First-principles data

Crystal & Symmetry & Case & Functional & Remark & Result \\
\hline
NEt3 adsorbed on amorphous SiO2 with 2.1 OSiMe3 and 2.1 OH per nm² & - & intact molecule, surface coverage 0.69 nm^-2 & r²SCAN+rVV10 & one small patch, and a learned potential made the glass; the surface is metastable, as it has a lower form & minimum non-bonding separation of adsorbate H from surface O 2.47 Å \\
amorphous indium-zinc oxide (1:2 In:Zn) & - & O atom (bonded to 2 In and 2 Zn at 1.97 to 2.20 Å) (the lower in coupling of 2 such), sample 1, generated by quenching, no defect introduced & LAK on r²SCAN geometries & such values missed their lab check; a learned potential made the glass & C_Q(¹⁷O) 1.12 MHz \\
unmodified cobalt (0001) & - & ordered monolayer of the thiol C11H24S (R-SH → RS* + ½ H2, R = undecyl), surface density 5.44 molecules per nm², 2 in each cell & rev-vdW-DF2 & this kind of calculation missed its lab check; such tilts were far too large & tail tilt ⟨θ⟩ from the surface normal 23.5 ° \\
SiCl(CH3)2* on W(110) & - & - & optB88-vdW//rev-vdW-DF2 & the same calculation in rev-vdW-DF2 missed its lab check; some starts fell apart, so it may be short-lived & ΔE_form (ref. CH4(g), SiH4(g), HCl(g), H2(g)) -2.00 eV \\
isolated neutral P–Ge diatomic system & - & b = 0 trajectory on the lowest electronic state found, as a function of relative translational energy & scalar-relativistic ωB97M-V & not checked against measurements & distance of closest approach r_0 at E = 1000 eV 0.4916 Å; distance of closest approach r_0 at E = 3000 eV 0.3253 Å \\
MoO(NH3)* → MoO(NH2)* + H* on the Mo/N-terminated β-Mo2N(001) surface & - & - & rev-vdW-DF2 & this method missed its lab check & activation energy from the adsorbed reactant 0.41 eV \\
WSi2 & I4/mmm & randomly placed interstitial H atoms, 12.2 per 100 lattice sites, atoms at rest, averaged over directions & PBEsol + Kubo-Greenwood & not checked against measurements; the host has few or slow carriers, so it may be off severalfold & residual resistivity ρ_0 12.9 μΩ·cm; specific residual resistivity of the defects ρ_0/c 1.1 μΩ cm per % of sites \\
H interstitial in an amorphous In-Zn mixed oxide (In:Zn = 1:5 by moles of metal) & - & realization no. 1 of the 150-atom cell, electron chemical potential at the CBM, atomic reference ½H2 & HISS & a learned potential made the glass; the activation energy is too high, to judge by measurements & E_form,min + E_mig (long-range), charge +1 0.52 eV \\
a 5-atom Ta cluster on bare TiN(100) & - & lowest form found, unreacted with the surface & r²SCAN+rVV10 & this method missed its lab check; the program warned about an electronic state & E_detach (one atom to an isolated adatom) 2.10 eV \\
NiAl & Pm-3m & in tension along [100], other stresses relaxed & r2SCAN & past the first instability in r2SCAN & Cauchy stress at 40% tensile strain 33.1 GPa; Cauchy stress at 42.5% tensile strain 35.8 GPa; Cauchy stress at 45% tensile strain 38.1 GPa; Cauchy stress at 47.5% tensile strain 40.0 GPa; Cauchy stress at 50% tensile strain 41.7 GPa; Cauchy stress at 52.5% tensile strain 42.9 GPa \\
OH-terminated amorphous HfO2 (6.7 OH nm⁻²) & - & reaction Hf(NEtMe)4 → HfC12H32N4(H)* (in which the surface's O-H bond parts, with what it took from the surface in brackets; Hf(NEtMe)4 = tetrakis(ethylmethylamido)hafnium) at a full inhibitor layer of (dimethylamino)trimethylsilane (bound by SiMe3(NMe2) + H* → SiC3H9* + C2H7N; 2.5 per nm²), 1.19 nm² supercell, gas pressure 10 Pa & transition-state theory on optB88-vdW//r²SCAN+rVV10 & not checked against measurements; an unconfirmed saddle; one patch of a glass that a learned potential made; with estimated vibrations & Arrhenius E_a of the reaction from the adsorbed state at 250 °C 0.62 eV; log10(k/s⁻¹) from the adsorbed state at 250 °C 6.5; log10 of the gross forward rate per site in s⁻¹ at 250 °C, not corrected for the reverse reaction 1.7 \\
gaseous phenol & - & - & binary-encounter-Bethe (BEB) theory on Hartree-Fock orbitals with an ωB97M-V threshold & not checked against measurements & total electron-impact ionization cross section at 10 eV 0.384 Å²; total electron-impact ionization cross section at 12 eV 1.10 Å²; total electron-impact ionization cross section at 15 eV 2.27 Å²; total electron-impact ionization cross section at 20 eV 4.85 Å²; total electron-impact ionization cross section at 30 eV 9.11 Å²; total electron-impact ionization cross section at 50 eV 12.9 Å² \\